First-principles data

Cd2Hg2S3Se (space group Pmm2) (SL with (m, n) = (2, 2)) was studied in Stillinger-Weber (force field), where its bulk modulus equals 61 GPa.
GeSiTiZr (space group Pm) was studied in PBEsol, where its formation energy per atom equals -0.85 eV atom⁻¹.